| Formula | Space group | Case | Method | Remark | ε_s |
|---|---|---|---|---|---|
| SrCaSc2P2O2 | Pm | - | DFT (PBEsol) | - | 13 |
| monoclinic GeSe2O6 | P21/c | - | DFT (PBEsol) | - | 8 |
| rhombohedral SrLa2SnO6 | R3 | - | DFT (PBEsol) | - | 18 |
| orthorhombic CaGaAlS4 | Cmcm | - | r2SCAN meta-GGA | - | 9 |
| tetragonal CsNa2SbSe4 | I-42m | - | DFT (PBEsol) | - | 8 |
| Cu2InGaS4 | I-4 | on the lattice of Cu2InGaSe4 | r2SCAN meta-GGA | - | 9 |
| SrSb2SnO6 | R3 | at 4 GPa | r2SCAN meta-GGA | - | 14 |
| Al2PSb | Cm | - | DFT (PBEsol) | doubtful | 12 |